Computed values

PBE gives the (010) facet of Cs1 Lu2 Rb1 Se4 (C2/m, #12) (10.4 Å thick film) an average distance from each atom to its closest neighbor of 2.941 angstrom, a film thickness measured between the outermost atomic centers of 9.713 angstrom and a closest atom–atom distance of 2.665 angstrom.

PBEsol predicts that a (10-10)-oriented slab of Nb1 P3 Ta2 (t_film ≈ 10 Å, surface ∥ parent {11-20}_hex, W replacing the outermost Ta) has an average distance from each atom to its closest neighbor of 2.458 angstrom, a vertical distance between the top and bottom atoms of 8.307 angstrom and a distance from a substituted site to the nearest host atom in the film of 2.387 angstrom.

PBE+D3(BJ) gives a sheet of NiBr2 (R-3m) (3 layers) an average distance from each atom to its closest neighbor of 2.530 angstrom, a vertical distance between the top and bottom atoms of 14.94 angstrom and a mean interlayer spacing ⟨d⟩ of 6.059 angstrom.

PBEsol predicts that the (100) facet of orthorhombic LaInO3 (11.9 Å thick film) has an average distance from each atom to its closest neighbor of 2.173 angstrom, a film thickness measured between the outermost atomic centers of 10.62 angstrom and a closest atom–atom distance of 2.076 angstrom.

PBEsol gives a (11-20)-oriented slab of B2 Sc1 (roughly 8 Å in thickness, outermost Sc sites occupied by Y) an average distance from each atom to its closest neighbor of 1.971 angstrom, a vertical distance between the top and bottom atoms of 6.893 angstrom and a distance from a substituted site to the nearest host atom in the film of 2.625 angstrom.

PBEsol predicts that the (010) facet of Mo1 P3 Ta1 W1 (Amm2, #38) (8.1 Å thick film) has an average distance from each atom to its closest neighbor of 2.427 angstrom, a film thickness measured between the outermost atomic centers of 6.856 angstrom and a closest atom–atom distance of 2.366 angstrom.

PBE predicts that the (010) facet of orthorhombic Sr2Si (7.7 Å thick film) has an average distance from each atom to its closest neighbor of 3.059 angstrom, a film thickness measured between the outermost atomic centers of 6.510 angstrom and a closest atom–atom distance of 2.999 angstrom.

PBE predicts that the (11-20) facet of hcp Re (6.9 Å thick film) has an average distance from each atom to its closest neighbor of 2.578 angstrom, a film thickness measured between the outermost atomic centers of 5.280 angstrom and a closest atom–atom distance of 2.561 angstrom.

PBEsol gives the (10-10) facet of C1 Ge1 Si2 (P63mc, #186) (11.8 Å thick film) an average distance from each atom to its closest neighbor of 2.024 angstrom, a film thickness measured between the outermost atomic centers of 12.26 angstrom and a closest atom–atom distance of 1.826 angstrom.

PBEsol predicts that the (110) surface of B2 NiMn (Pm-3m) (16.3 Å film) has an average distance from each atom to its closest neighbor of 2.459 angstrom, a film thickness measured between the outermost atomic centers of 14.35 angstrom and a closest atom–atom distance of 2.376 angstrom.

PBEsol predicts that the (10-10) facet of Ni1 Pd1 (R-3m, #166) (5.4 Å thick film) has an average distance from each atom to its closest neighbor of 2.476 angstrom, a film thickness measured between the outermost atomic centers of 4.603 angstrom and a closest atom–atom distance of 2.391 angstrom.

LDA predicts that the (11-20) facet of ordered Ga0.5Al0.5Sb (R3m, #160) (6.5 Å thick film) has an average distance from each atom to its closest neighbor of 2.633 angstrom, a film thickness measured between the outermost atomic centers of 4.870 angstrom and a closest atom–atom distance of 2.615 angstrom.